DFT results

Sr₄Zn (space group Pm-3m); PET-OMat-S (machine-learned potential); G_Hill 6.02 GPa; E_Hill 15.78 GPa; stiffness matrix element C11 21.78 GPa; stiffness matrix element C12 9.85 GPa; stiffness matrix element C44 6.07 GPa; ν (Hill average) 0.310